Task: estimate the r2SCAN's harmonic phonons, and in part a learned potential's expansion of a structure that it relaxed and DFT didn't result for Ba3PO2N2H (space group C2/c).
Answer: zero-point renormalization of the band gap (r2SCAN phonons) -417 meV, band gap renormalization at 300 K relative to the static lattice (r2SCAN phonons) -598 meV and dE_g/dT near 300 K (r2SCAN phonons) -0.933 meV/K

Q: What does r2SCAN meta-GGA give for Ga7TcSi8O28 (space group P1)?
A: The ρ_calc is 4.35 g cm⁻³, the formation energy with respect to competing phases is 70 meV atom⁻¹ and the cohesive energy is 5.74 eV atom⁻¹.

Task: estimate the r2SCAN meta-GGA result for Sn2GeF6 (space group P-1).
Answer: elastic shear modulus 9 GPa and Young's modulus E 22 GPa

Q: What does the study of a defect (r2SCAN, against HSE06's band edges) give for interstitial Cu in Zn3Al4O9 (space group P-1)?
A: The defect formation energy for a midgap Fermi level, minimized over the allowed atomic chemical potentials is 2.47 eV and the copper interstitial defect formation energy relative to the pure element, with the Fermi level at midgap is 2.47 eV.

Q: What does RPBE give for a Ni6Zn3Al2Ge3(110) slab (space group Ia-3)?
A: The E_ads(H) from RPBE is -0.26 eV.

Q: What does r2SCAN meta-GGA give for PbGd15O24 (space group P1)?
A: The ΔEf is -3.5 eV atom⁻¹.

Q: What does r2SCAN meta-GGA give for Al4Si3O12 (space group P-1)?
A: The net magnetic moment μ is 0.0 Bohr magnetons per atom.

Task: estimate the r2SCAN+rVV10 result for KBa2BiI2 (space group P4/mmm).
Answer: net magnetic moment μ 0.0 Bohr magnetons per atom

Task: estimate the RPA, on RPBE's structures result for the (111) surface of HfTiNb2C4 (space group P2/m) (sites: 2).
Answer: ΔE_ads of CO at the RPA level -0.52 eV

Q: What does r2SCAN+rVV10 give for Ba3ZnGa (space group Cmcm)?
A: The elastic shear modulus is 12 GPa and the Young's modulus E is 29 GPa.

Task: estimate the learned potential, on a structure that it relaxed and DFT didn't result for an Ir8Ge7B(021) slab (space group Pm) (slab: large).
Answer: H2O adsorption energy from a machine learning potential (structure relaxed with that potential, not DFT) -0.44 eV, NH3 adsorption energy from a machine learning potential (structure relaxed with that potential, not DFT) -0.96 eV and E_ads(H2O) − E_ads(NH3) (MLIP energies, MLIP-relaxed geometry, no DFT relaxation) 0.52 eV

Task: estimate the r2SCAN+rVV10 result for Li2CdSiS4 (space group I-42m).
Answer: mean atomic volume 19 Å³ per atom

Task: estimate the r2SCAN meta-GGA result for ZnAl2SnAs4 (space group I-4).
Answer: net magnetic moment μ 0.0 Bohr magnetons per atom

Task: estimate the r2SCAN meta-GGA result for WTc2Si (space group P4/mmm).
Answer: ΔEf -0.3 eV atom⁻¹

Task: estimate the r2SCAN+rVV10 result for a Cs4MgS3(010) slab (space group P-1) (remark: about 0.8 eV less on a face of like energy).
Answer: electron affinity (semilocal DFT) 1.13 eV and semi-local DFT ionization potential (IP) 3.21 eV

Q: What does r2SCAN+U give for PbCu4Co6Mn2O16 (space group C2/m)?
A: The ΔEf is -1.3 eV atom⁻¹.

Q: What does r2SCAN+rVV10 give for La5CTe4 (space group I4/m)?
A: The ρ_calc is 6.48 g cm⁻³, the formation energy with respect to competing phases is 64 meV atom⁻¹, the cohesive energy is 5.37 eV atom⁻¹ and the electronic DOS g(EF) is 0.59 per eV per atom.

Q: What does r2SCAN+rVV10 give for YGaSe2 (space group R-3m)?
A: The ρ_calc is 5.05 g cm⁻³, the formation energy with respect to competing phases is 130 meV atom⁻¹ and the cohesive energy is 4.60 eV atom⁻¹.

Q: What does DFT-LDA give for Y23Ir20 (space group P-3m1)?
A: The net magnetic moment μ is 0.0 Bohr magnetons per atom.

Q: What does r2SCAN meta-GGA give for TlErZnS3 (space group Cmcm)?
A: The ΔEf is -1.4 eV atom⁻¹.

Task: estimate the r2SCAN meta-GGA result for Na15Mg4Al7Sn4O30 (space group C2).
Answer: net magnetic moment μ 0.0 Bohr magnetons per atom

Q: What does r2SCAN meta-GGA give for InAs3O9 (space group P-1)?
A: The self-trapped hole level depth is 2.44 eV and the self-trapping energy of the hole polaron is 1.03 eV.

Task: estimate the r2SCAN meta-GGA result for Ac5Ni2Pd2In (space group P2/m).
Answer: net magnetic moment μ 0.0 Bohr magnetons per atom

Task: estimate the r2SCAN+rVV10 result for CaBi2Te4 (space group R-3m) (without spin polarization).
Answer: mean atomic volume 35 Å³ per atom

Task: estimate the HSE06 hybrid DFT result for Tm2MgCS2 (space group P-3m1) (remark: 4f levels left out).
Answer: computed Eg 1.2 eV

Task: estimate the the study of a defect (r2SCAN, against HSE06's band edges, with one trapped carrier's self-interaction removed) result for interstitial H in MgNb2O4 (space group Pnnm).
Answer: defect formation energy for a midgap Fermi level, minimized over the allowed atomic chemical potentials 2.61 eV

Task: estimate the r2SCAN meta-GGA result for the (311) surface of eta2-CuAl (space group C2/m).
Answer: surface energy σ 1.4 J m-2

Task: estimate the r2SCAN meta-GGA result for La19Ir4In17 (space group P4/m) (remark: the magnetic order is undecided).
Answer: largest atom-resolved magnetic moment 0.18 μB, saturation magnetic polarisation Js 0.00 T, magnitude of the spin polarisation P at the Fermi energy 0.00 % and energy gain of the FM state over the most stable alternative spin configuration -3 meV per magnetic atom

Task: estimate the r2SCAN meta-GGA result for RbV16S4 (space group Cmmm) (remark: the magnetic order is undecided).
Answer: largest atom-resolved magnetic moment 0.81 μB, saturation magnetic polarisation Js 0.02 T and magnitude of the spin polarisation P at the Fermi energy 19 %

Task: estimate the HSE06 hybrid DFT result for Mg2GeO4 (space group P4_122).
Answer: ΔEf -2.4 eV atom⁻¹

Q: What does r2SCAN meta-GGA give for HoNiSi2 (space group Cmcm) (remark: 4f moments left out)?
A: The net magnetic moment μ is 0.0 Bohr magnetons per atom.

Task: estimate the r2SCAN meta-GGA result for Lu4HfGe3O14 (space group R-3m).
Answer: elastic shear modulus 120 GPa and Young's modulus E 304 GPa